compound  symmetry  theory  remark  specific surface energy [J m-2]
(011)-oriented monoclinic Ag3TaTe4 surface  Pm, monoclinic  r2SCAN  perhaps lowered by a distortion  0.07